{"compound": "tungsten cobalt boride (W5CoB18)", "space_group": "#156", "method": "r²SCAN", "volume per atom [Å³/atom]": 9.0}
{"compound": "intermetallic NbMo", "space_group": "#65", "method": "r²SCAN", "magnetization M [Bohr magnetons per atom]": 0.00}